{"compound": "low-density a-InGaZnO4 (ρ = 5.53 g/cm³)", "system": "O atom (of a hydroxyl; neighbours Ga at 2.09 Å (which has 5 O), In at 2.32 Å (5 O), In at 2.49 Å (6 O); H at 0.982 Å; 0.98 Å from the defect) at interstitial H (charge -1; as a hydroxyl; nearest metals Ga at 2.6 Å, Ga at 2.7 Å, Zn at 2.8 Å, In at 2.9 Å and In at 3.0 Å)", "method": "LAK on r²SCAN geometries", "remark": "such values missed their lab check; a learned potential made the glass; metals trap two of the electrons, and in HSE06 such forms are almost never as stable as charge +1; includes a lasting rearrangement of the glass", "¹⁷O quadrupole coupling C_Q (eQV_zz/h) [MHz]": -5.42, "electric field gradient asymmetry parameter": 0.15}